clean TiN(100) surface, ordered monolayer of the amine C10H6F17N (R-NH2 → RNH2*, R = 1H,1H,2H,2H-perfluorodecyl), surface density 3.74 molecules per nm², 2 in each cell
functional: rev-vdW-DF2
remark: not checked against measurements
average reaction energy per adsorbate (uncoated surface and gas as reference, negative = favourable): -1.52 eV
area-normalized reaction energy with respect to the uncoated substrate and the vapor (negative values favorable): -5.7 eV/nm²
bare-surface work function Φ_0: 3.18 eV

clean AlN(10-10) surface, ordered monolayer of the amine C8H19N (R-NH2 → RNH2*, R = octyl), surface density 3.24 molecules per nm², 1 in each cell
functional: r2SCAN+rVV10 on rev-vdW-DF2 geometries
remark: not checked against measurements; protons moved, so the layer isn't quite the equation's product
average reaction energy per adsorbate (uncoated surface and gas as reference, negative = favourable): -3.25 eV

bare β-Ga2O3(010), ordered monolayer of the phosphonic acid C4H11O3P (R-PO(OH)2 → RPO3H* + H*, R = butyl, H* on a surface anion), surface density 1.46 molecules per nm², 1 in each cell
functional: optB88-vdW on rev-vdW-DF2 geometries
remark: not checked against measurements; the uncoated surface has a lower, rebuilt form; protons moved, so the layer isn't quite the equation's product
average reaction energy per adsorbate (uncoated surface and gas as reference, negative = favourable): -4.78 eV

adsorbate-free monoclinic ZrO2(-111) surface, ordered monolayer of the carboxylic acid C12H24O2 (R-COOH → RCOO* + H*, R = undecyl, H* on a surface anion), surface density 2.25 molecules per nm², 1 in each cell
functional: rev-vdW-DF2
remark: not checked against measurements
average reaction energy per adsorbate (uncoated surface and gas as reference, negative = favourable): -3.08 eV
area-normalized reaction energy with respect to the uncoated substrate and the vapor (negative values favorable): -7.0 eV/nm²

bare Mo(110) surface, ordered monolayer of the thiol C6HF5S (R-SH → RS* + ½ H2, R = pentafluorophenyl), surface density 3.58 molecules per nm², 2 in each cell
functional: optB88-vdW on rev-vdW-DF2 geometries
remark: not checked against measurements
average reaction energy per adsorbate (uncoated surface and gas as reference, negative = favourable): -2.84 eV

bare Co(0001) surface, ordered monolayer of the carboxylic acid C12H25NO2 (R-COOH → RCOO* + ½ H2, R = 11-aminoundecyl), surface density 5.44 molecules per nm², 2 in each cell
functional: rev-vdW-DF2
remark: not checked against measurements
average reaction energy per adsorbate (uncoated surface and gas as reference, negative = favourable): -1.98 eV
area-normalized reaction energy with respect to the uncoated substrate and the vapor (negative values favorable): -10.8 eV/nm²
bare-surface work function Φ_0: 5.23 eV

clean rutile SnO2(110), ordered monolayer of the alcohol C18H38O (R-OH → RO* + H*, R = octadecyl, H* on a surface anion), surface density 2.33 molecules per nm², 1 in each cell
functional: optB88-vdW on rev-vdW-DF2 geometries
remark: not checked against measurements; sensitive to the slab's thickness
average reaction energy per adsorbate (uncoated surface and gas as reference, negative = favourable): -3.94 eV

bare β-Mo2N(001), ordered monolayer of the carboxylic acid C9H18O2 (R-COOH → RCOO* + ½ H2, R = octyl), surface density 3.69 molecules per nm², 2 in each cell
functional: r2SCAN+rVV10 on rev-vdW-DF2 geometries
remark: not checked against measurements; r2SCAN+rVV10's magnetism here may be an artefact; the uncoated surface has a lower, rebuilt form
average reaction energy per adsorbate (uncoated surface and gas as reference, negative = favourable): -3.09 eV

bare Ir(111) surface, ordered monolayer of the alcohol C4H10O (R-OH → RO* + ½ H2, R = butyl), surface density 5.24 molecules per nm², 1 in each cell
functional: BEEF-vdW on rev-vdW-DF2 geometries
remark: not checked against measurements; a thicker slab probably binds a little more strongly
average reaction energy per adsorbate (uncoated surface and gas as reference, negative = favourable): 0.10 eV

bare wurtzite ZnO(10-10), ordered monolayer of the carboxylic acid C7HF5O2 (R-COOH → RCOO* + H*, R = pentafluorophenyl, H* on a surface anion), surface density 2.39 molecules per nm², 2 in each cell
functional: rev-vdW-DF2
remark: not checked against measurements
average reaction energy per adsorbate (uncoated surface and gas as reference, negative = favourable): -2.72 eV
area-normalized reaction energy with respect to the uncoated substrate and the vapor (negative values favorable): -6.5 eV/nm²

clean RuAl(110) surface, ordered monolayer of the phosphonic acid C6H7O3P (R-PO(OH)2 → RPO3H* + ½ H2, R = phenyl), surface density 3.19 molecules per nm², 2 in each cell
functional: rev-vdW-DF2
remark: not checked against measurements; r2SCAN+rVV10's magnetism here may be an artefact; a ring has leant over, and binds through its carbons
average reaction energy per adsorbate (uncoated surface and gas as reference, negative = favourable): -2.48 eV
area-normalized reaction energy with respect to the uncoated substrate and the vapor (negative values favorable): -7.9 eV/nm²

bare W(110), ordered monolayer of the phosphonic acid C6H2F5O3P (R-PO(OH)2 → RPO3H* + ½ H2, R = pentafluorophenyl), 3.54 molecules per nm², 2 per cell
functional: r2SCAN+rVV10 on rev-vdW-DF2 geometries
remark: not checked against measurements
average reaction energy per adsorbate (uncoated surface and gas as reference, negative = favourable): -3.22 eV
bare-surface work function Φ_0: 5.02 eV

adsorbate-free monoclinic HfO2(001) surface, ordered monolayer of the carboxylic acid C12H24O3 (R-COOH → RCOO* + H*, R = 11-hydroxyundecyl, H* on a surface anion), surface density 2.53 molecules per nm², 2 in each cell
functional: rev-vdW-DF2
remark: not checked against measurements; the surface may rebuild to a lower form; includes a rearrangement of the surface
average reaction energy per adsorbate (uncoated surface and gas as reference, negative = favourable): -3.41 eV
area-normalized reaction energy with respect to the uncoated substrate and the vapor (negative values favorable): -8.6 eV/nm²

bare MgO(100), ordered monolayer of C6H6O (R-OH → RO* + H*, R = phenyl, H* on a surface anion), 4.55 molecules per nm², 2 per cell
functional: optB88-vdW on rev-vdW-DF2 geometries
remark: not checked against measurements; protons moved, so the layer isn't quite the equation's product
average reaction energy per adsorbate (uncoated surface and gas as reference, negative = favourable): -1.23 eV

bare RuO2(110), ordered monolayer of the phosphonic acid C4H11O3P (R-PO(OH)2 → RPO3H* + H*, R = butyl, H* on a surface anion), 2.55 molecules per nm², 1 per cell
functional: r2SCAN+rVV10 on rev-vdW-DF2 geometries
remark: not checked against measurements; r2SCAN+rVV10's magnetism here may be an artefact; without spin, though the layer may be magnetic
average reaction energy per adsorbate (uncoated surface and gas as reference, negative = favourable): -4.15 eV

4H-SiC(0001), with one OH on each top Si atom, ordered monolayer of the aminosilane C12H29NSi (O-H* + R-SiMe2(NMe2) → O-SiMe2R* + HNMe2, R = octyl), 3.05 molecules per nm², 1 per cell
functional: optB88-vdW on rev-vdW-DF2 geometries
remark: not checked against measurements; on the hexagonally stacked one of this polytype's two terraces
average reaction energy per adsorbate (uncoated surface and gas as reference, negative = favourable): -1.04 eV

bare Cu(110) surface, ordered monolayer of the phosphonic acid C12H27O3P (R-PO(OH)2 → RPO3H* + ½ H2, R = dodecyl), surface density 3.72 molecules per nm², 1 in each cell
functional: rev-vdW-DF2
remark: not checked against measurements; a thicker slab binds a little more weakly
average reaction energy per adsorbate (uncoated surface and gas as reference, negative = favourable): -2.83 eV
area-normalized reaction energy with respect to the uncoated substrate and the vapor (negative values favorable): -10.5 eV/nm²

bare Au(111) surface, ordered monolayer of the alcohol C10H5F17O (R-OH → RO* + ½ H2, R = 1H,1H,2H,2H-perfluorodecyl), surface density 3.43 molecules per nm², 1 in each cell
functional: r2SCAN+rVV10 on rev-vdW-DF2 geometries
remark: not checked against measurements; without the herringbone reconstruction
average reaction energy per adsorbate (uncoated surface and gas as reference, negative = favourable): -0.06 eV
bare-surface work function Φ_0: 5.28 eV

bare Pt(111) surface, ordered monolayer of the sulfonic acid C18H38O3S (R-SO3H → RSO3* + ½ H2, R = octadecyl), surface density 4.28 molecules per nm², 2 in each cell
functional: rev-vdW-DF2
remark: not checked against measurements; includes a rearrangement of the surface
average reaction energy per adsorbate (uncoated surface and gas as reference, negative = favourable): -1.97 eV
area-normalized reaction energy with respect to the uncoated substrate and the vapor (negative values favorable): -8.4 eV/nm²

H-passivated Ge(100)-2×1 surface with H–Ge–Ge–H dimers, ordered monolayer of the alkene C13H26O (Ge-H* + R-CH=CH2 → Ge-CH2CH2R*, R = 11-hydroxyundecyl), surface density 3.13 molecules per nm², 1 in each cell
functional: rev-vdW-DF2
remark: not checked against measurements
average reaction energy per adsorbate (uncoated surface and gas as reference, negative = favourable): -2.32 eV
area-normalized reaction energy with respect to the uncoated substrate and the vapor (negative values favorable): -7.2 eV/nm²

clean ZrN(100) surface, ordered monolayer of the thiol C6H6S (R-SH → RS* + ½ H2, R = phenyl), surface density 3.18 molecules per nm², 1 in each cell
functional: optB88-vdW on rev-vdW-DF2 geometries
remark: not checked against measurements
average reaction energy per adsorbate (uncoated surface and gas as reference, negative = favourable): -2.60 eV

bare Ta(110) surface, ordered monolayer of the alkyne C12H5F17 (R-C≡CH → RCC* + ½ H2, R = 1H,1H,2H,2H-perfluorodecyl), surface density 3.72 molecules per nm², 2 in each cell
functional: BEEF-vdW on rev-vdW-DF2 geometries
remark: not checked against measurements
average reaction energy per adsorbate (uncoated surface and gas as reference, negative = favourable): -4.38 eV
bare-surface work function Φ_0: 5.01 eV

bare Ni(111) surface, ordered monolayer of the alcohol C4H10O (R-OH → RO* + ½ H2, R = butyl), surface density 4.81 molecules per nm², 1 in each cell
functional: optB88-vdW on rev-vdW-DF2 geometries
remark: not checked against measurements
average reaction energy per adsorbate (uncoated surface and gas as reference, negative = favourable): -1.02 eV

clean rutile TiO2(110), ordered monolayer of the alcohol C12H26O (R-OH → RO* + H*, R = dodecyl, H* on a surface anion), surface density 2.61 molecules per nm², 1 in each cell
functional: rev-vdW-DF2
remark: not checked against measurements; sensitive to the slab's thickness
average reaction energy per adsorbate (uncoated surface and gas as reference, negative = favourable): -2.02 eV
area-normalized reaction energy with respect to the uncoated substrate and the vapor (negative values favorable): -5.3 eV/nm²

bare Rh(111), ordered monolayer of the carboxylic acid C13H23F3O2 (R-COOH → RCOO* + ½ H2, R = 12,12,12-trifluorododecyl), 4.02 molecules per nm², 1 per cell
functional: optB88-vdW on rev-vdW-DF2 geometries
remark: not checked against measurements
average reaction energy per adsorbate (uncoated surface and gas as reference, negative = favourable): -2.39 eV

bare θ-TaN(0001), ending in Ta, ordered monolayer of the carboxylic acid C5H10O2 (R-COOH → RCOO* + ½ H2, R = butyl), 5.38 molecules per nm², 2 per cell
functional: r2SCAN+rVV10 on rev-vdW-DF2 geometries
remark: not checked against measurements; the uncoated surface has a lower, rebuilt form; a carboxylate has bent over, and binds through its carbon too
average reaction energy per adsorbate (uncoated surface and gas as reference, negative = favourable): -3.15 eV

bare NiAl(110), ordered monolayer of the carboxylic acid C13H26O2 (R-COOH → RCOO* + ½ H2, R = dodecyl), 4.33 molecules per nm², 1 per cell
functional: optB88-vdW on rev-vdW-DF2 geometries
remark: not checked against measurements
average reaction energy per adsorbate (uncoated surface and gas as reference, negative = favourable): -3.04 eV

clean rutile GeO2(110), ordered monolayer of the thiol C8H18S (R-SH → RS* + H*, R = octyl, H* on a surface anion), surface density 4.2 molecules per nm², 3 in each cell
functional: optB88-vdW on rev-vdW-DF2 geometries
remark: not checked against measurements; sensitive to the slab's thickness; not every molecule is bonded to the surface; protons moved, so the layer isn't quite the equation's product
average reaction energy per adsorbate (uncoated surface and gas as reference, negative = favourable): -2.03 eV

clean TiC(100) surface, ordered monolayer of the amine C12H27N (R-NH2 → RNH2*, R = dodecyl), surface density 5.36 molecules per nm², 1 in each cell
functional: r2SCAN+rVV10 on rev-vdW-DF2 geometries
remark: not checked against measurements
average reaction energy per adsorbate (uncoated surface and gas as reference, negative = favourable): -1.78 eV
bare-surface work function Φ_0: 4.54 eV

bare Nb(110), ordered monolayer of the phosphonic acid C12H27O3P (R-PO(OH)2 → RPO3H* + ½ H2, R = dodecyl), 4.34 molecules per nm², 1 per cell
functional: rev-vdW-DF2
remark: not checked against measurements
average reaction energy per adsorbate (uncoated surface and gas as reference, negative = favourable): -4.00 eV
area-normalized reaction energy with respect to the uncoated substrate and the vapor (negative values favorable): -17.4 eV/nm²
bare-surface work function Φ_0: 4.68 eV

bare Al(111), ordered monolayer of the phosphonic acid C12H27O3P (R-PO(OH)2 → RPO3* + H2, R = dodecyl), 4.84 molecules per nm², 1 per cell
functional: BEEF-vdW on rev-vdW-DF2 geometries
remark: not checked against measurements; a thicker slab binds a little more weakly; the molecules pull a cation off the surface, and may etch it
average reaction energy per adsorbate (uncoated surface and gas as reference, negative = favourable): -4.37 eV

bare tetragonal SrTiO3(001), TiO2-ended, ordered monolayer of the amine C4H11N (R-NH2 → RNH2*, R = butyl), surface density 4.95 molecules per nm², 3 in each cell
functional: rev-vdW-DF2
remark: not checked against measurements
average reaction energy per adsorbate (uncoated surface and gas as reference, negative = favourable): -1.29 eV
area-normalized reaction energy with respect to the uncoated substrate and the vapor (negative values favorable): -6.4 eV/nm²